Calculated properties

formula & space group & method & result \\
\hline
monoclinic BaMg₃Al₂ & C2/m & r²SCAN & energy of formation -0.13 eV/atom \\
tetragonal TbFe₄Al₈ & I4/mmm & r²SCAN & unscreened plasma energy of free electrons 3.93 eV; least unscreened plasma energy over polarisations 3.04 eV; lowest plasmon 17.34 eV; plasmonic quality −ε1/ε2 at 633 nm 0.00; sunlight absorbed by an opaque piece 44 %; daylight through a 10 nm film 29 % \\
orthorhombic BaMnO₂Cl & Cmcm & r²SCAN+U & volume 20.7 Å³/atom \\
hexagonal Yb & P6₃/mmc & r²SCAN & nearest neighbours (Yb–Yb) 3.66 Å \\
C15H12FN3O2 & P-1 & r²SCAN + spin-orbit coupling & valence spin splitting 0.00 meV; valence spin splitting coefficient α 0.00 eV Å; conduction spin splitting 0.00 meV; conduction spin splitting coefficient α 0.00 eV Å \\
Li2HfTiRh2Ge2 & P-4m2 & r²SCAN shifted to the HSE06 gap & refractive index at long wavelengths 4.00; electronic permittivity 16.0; refractive index at 589 nm 5.11; birefringence at long wavelengths 0.012; birefringence at 589 nm 0.113; onset of direct absorption at 1 per μm 2.21 eV \\
monoclinic Y₃Cu₂Sn₄ & C2/m & r²SCAN & elastic constant (C46) 3.1 GPa \\
tetragonal Hg₂SiS₄ & I4̄2m & r²SCAN+rVV10 & bulk over shear modulus 2.86; longitudinal sound speed 3.23 km/s; transverse sound speed 1.57 km/s; mean sound speed 1.77 km/s; Debye temperature 182 K; minimum lattice thermal conductivity 0.42 W/(m K) \\
hexagonal La₆PdAl₂ & P6̄2m & r²SCAN & elastic constant (C11) 60.1 GPa; elastic constant (C12) 24.2 GPa; elastic constant (C13) 25.4 GPa; elastic constant (C33) 42.5 GPa; elastic constant (C44) 21.9 GPa \\
Ba7In2Se6F8 & C2/m & r²SCAN & mean Bader charge (Ba) 1.62 e; mean Bader charge (In) 1.08 e; mean Bader charge (Se) -1.11 e; mean Bader charge (F) -0.85 e \\
tetragonal CaVF₄ & I4₁md & HSE & calculated least direct gap 3.43 eV \\
rhombohedral Y₂MgSnO₆ & R3 & r²SCAN & shear modulus 69.9 GPa; Young's modulus 178 GPa; Poisson ratio 0.28; density 5.53 g/cm³; hydrostatic bulk modulus 124 GPa; universal anisotropy index 0.29 \\
apatite-type Sr₅V₃O₁₂Br & - & r²SCAN & shear modulus 29.9 GPa; Young's modulus 76.0 GPa; Poisson ratio 0.27; density 4.25 g/cm³; hydrostatic bulk modulus 47.8 GPa; universal anisotropy index 0.77 \\
La2Pd4BiAs3 & P-4m2 & r²SCAN & mean Bader basin volume (La) 22.4 Å³; mean Bader basin volume (Pd) 19.7 Å³; mean Bader basin volume (Bi) 24.1 Å³; mean Bader basin volume (As) 20.6 Å³ \\
MgFe3B2 & P6422 & r²SCAN & site moments (Mg) -0.07 μB; site moments (B) -0.10 μB \\
orthorhombic Mg₃Ag₄Ga & Immm & r²SCAN & states at the Fermi level per eV per atom of its element (Ag 4d) 0.030; states at the Fermi level per eV per atom of its element (Ga 4s) 0.073; states at the Fermi level per eV per atom of its element (Ga 4p) 0.65 \\
cubic MgHfCu₂ & Fm3̄m & r²SCAN & bulk modulus 116 GPa \\
orthorhombic SrYAuTe₂Se & Cmcm & r²SCAN + spin-orbit coupling & valence spin splitting 0.00 meV; valence spin splitting coefficient α 0.00 eV Å; conduction spin splitting 0.00 meV; conduction spin splitting coefficient α 0.00 eV Å \\
orthorhombic FrMgAlF₆ & Imma & HSE & calculated band gap 9.03 eV \\
cubic Sc₆Al₂C & Fm3̄m & r²SCAN & plasma frequency 2.48 eV; rms Fermi velocity 2.31 ×10⁵ m/s; resistivity times mean free path 19.2 ×10⁻¹⁶ Ω m² \\
hexagonal BaZnPb & P6₃/mmc & r²SCAN & plasma frequency 1.29 eV; rms Fermi velocity 3.88 ×10⁵ m/s; resistivity times mean free path 140 ×10⁻¹⁶ Ω m²; lowest plasma frequency 0.68 eV; highest plasma frequency 1.50 eV; resistivity times mean free path along best axis 110 ×10⁻¹⁶ Ω m² \\
orthorhombic Rb₂CrAs₂ & Ibam & HSE & calculated gap of one spin 2.95 eV \\
TiCu2Zn3 & P63/mmc & r²SCAN & interband ε2 (0.5 eV) 85; interband ε2 (0.75 eV) 53; interband ε2 (1 eV) 31; interband ε2 (1.25 eV) 26; interband ε2 (1.5 eV) 20; interband ε2 (2 eV) 13 \\
rhombohedral RbClO₃ & R3m & r²SCAN + spin-orbit coupling & valence spin splitting 0.00 meV; conduction spin splitting 0.00 meV \\
orthorhombic SrAl₂Te₄ & Cccm & r²SCAN+rVV10 & bulk modulus 28 GPa \\
tetragonal EuPtAl₂Ge & I4mm & r²SCAN & calculated band gap with spin-orbit coupling 0.00 eV \\
hexagonal NbTe₂ & P6₃/mmc & r²SCAN+rVV10 & mean Bader basin volume (Nb) 15.7 Å³; mean Bader basin volume (Te) 33.0 Å³ \\
orthorhombic NaFePO₄ & Pnma & r²SCAN+U & distance to the next valence band of its spin 0.00 eV \\
MnCr2NbO8 & Cmmm & r²SCAN+U & shear modulus 109 GPa; Young's modulus 282 GPa; Poisson ratio 0.29; density 5.19 g/cm³; hydrostatic bulk modulus 221 GPa; universal anisotropy index 1.8 \\
LaRh2Bi2 & P21/m & r²SCAN & mean Bader basin volume (La) 23.8 Å³; mean Bader basin volume (Rh) 21.9 Å³; mean Bader basin volume (Bi) 25.5 Å³ \\
tetragonal DyNi₂B₂C & I4/mmm & r²SCAN & elastic constant (C11) 306 GPa; elastic constant (C12) 150 GPa; elastic constant (C13) 146 GPa; elastic constant (C33) 280 GPa; elastic constant (C44) 65.9 GPa; elastic constant (C66) 142 GPa \\
monoclinic La₄Bi₂PSe & P2/m & r²SCAN+rVV10 & interband ε2 (0.5 eV) 1.1; interband ε2 (0.75 eV) 0.63; interband ε2 (1 eV) 2.0; interband ε2 (1.25 eV) 4.9; interband ε2 (1.5 eV) 7.5; interband ε2 (2 eV) 6.8 \\